First-principles data

Calculations on Hg5S3Se2 [Cm] (+2.4% uniaxial strain along [010]) with DFT-r2SCAN yield a V/N of 28 Å³ per atom.